We ran hybrid DFT (HSE06) on the (010) surface of Ga$_{4}$InP$_{4}$As in Cm (3.9 Å thick layer) and found that its surface energy is 0.58 J/m2.
We ran r2SCAN+rVV10 on the (110) surface of NiCo$_{3}$Fe$_{3}$ in I4mm (8.7 Å thick layer) (remark: doubtful: it includes the strain energy of another functional's geometry) and found that its surface energy is 2.81 J/m2.
When the (11-20) surface of Mg4IrRhGe2 in P-6m2 (4.3 Å film) is calculated with hybrid DFT (HSE06) (remark: doubtful: it includes the strain energy of another functional's geometry), the surface energy is 1.25 J/m2.
We ran DFT (PBEsol) on the (010) surface of Ba2GeO2Te2 in P21/m (12.8 Å film) and found that its surface energy is 0.26 J/m2.
When the (100) surface of CdSbP in C2 (8.8 Å thick layer) is calculated with HISS (remark: doubtful: it includes the strain energy of another functional's geometry), the surface energy is 0.56 J/m2.
When the (110) surface of SrZnGa2 in Cmcm (8.5 Å film) is calculated with PET-OMAD-S (machine-learned potential), the surface energy is 0.71 J/m2.
We ran HSE12s on the (11-20) surface of Fe5Co in P-3m1 (7.9 Å film) (remark: doubtful: it includes the strain energy of another functional's geometry) and found that its surface energy is 1.90 J/m2.
When the (11-20) surface of Ca$_{3}$SeC$_{3}$ in P-6m2 (4.0 Å thick layer) is calculated with DFT (r2SCAN), the surface energy is 0.69 J/m2.